Calculated properties

| crystal | space group | theory | lightness (L*) | color coordinate a* | CIELAB b* | CIELAB chroma C* |
|---|---|---|---|---|---|---|
| CaScIn$_{2}$ | P4/mmm, no. 123 | r2SCAN | 79 | -4 | 2 | 4 |